VNb3C2N2 [P4/mmm] by r2SCAN+SOC → volume 10.5 Å³ per atom
Sb$_2$Te$_2$SeS [P$\bar{1}$] by DFT (PBEsol) → volume 28.6 Å³ per atom